DFT results

Q: What does r2SCAN+rVV10 give for HgAu2SiTeS3 (space group Cm, no. 8)?
A: The mean atomic volume is 24 Å³ per atom.